Computed values

At the r²SCAN+rVV10 level, orthorhombic Cs2S5 (dicesium pentasulfide) in P212121, no. 19 shows an incompressibility of 14 GPa.